Calculated properties

Calculations on monoclinic In3GaAlPAs4 (space group #8) with PBEsol (remark: doubtful: the gap is so narrow that the bands may be inverted) yield a hole effective mass (harmonic mean over directions) of 0.052 m_0.
With revPBE+D3(BJ), we obtain for monoclinic Mg2SnBr6 (magnesium tin bromide) (space group #12) a hole effective mass (harmonic mean over directions) of 1.188 m_0.
Calculations on monoclinic ScInN2 (scandium indium nitride) (space group #12) with PBE yield a hole effective mass (harmonic mean over directions) of 0.705 m_0.
With r2SCAN, we obtain for an ultrathin sheet of trigonal ScGe2SbS5 (space group #156) (layer count 1) a hole effective mass (harmonic mean over directions) of 0.441 m_0.
With r2SCAN, we obtain for rhombohedral Y3AlO6 (yttrium aluminum oxide) (space group #146) (remark: doubtful) a hole effective mass (harmonic mean over directions) of 2.241 m_0.
With PBEsol+D3(BJ), we obtain for trigonal Cd8S4TeSe3 (space group #156) a hole effective mass (harmonic mean over directions) of 0.179 m_0.
Calculations on tetragonal Ag2AlGaTe4 (silver aluminum gallium telluride) (space group #82) with SCAN yield a hole effective mass (harmonic mean over directions) of 0.214 m_0.
Calculations on monoclinic Y2TaNbO8 (yttrium tantalum niobium oxide) (space group #3) with PBEsol yield a hole effective mass (harmonic mean over directions) of 1.764 m_0 and a mixing energy relative to YTaO4 and YNbO4 in the P2/c structure of 0.168 meV atom⁻¹.
Calculations on monoclinic Al3GaPBi2Sb (space group #8) with PBE yield a hole effective mass (harmonic mean over directions) of 0.074 m_0.
Calculations on WMoTe4 (space group C2/m) with PBEsol (remark: doubtful) yield a hole effective mass (harmonic mean over directions) of 1.396 m_0.
Calculations on TiSi3O8 (space group Immm) with PBEsol yield a hole effective mass (harmonic mean over directions) of 1.436 m_0.
With vdW-DF, we obtain for orthorhombic In4AlPAs4 (space group #44) (remark: doubtful: the gap is so narrow that the bands may be inverted) a hole effective mass (harmonic mean over directions) of 0.332 m_0.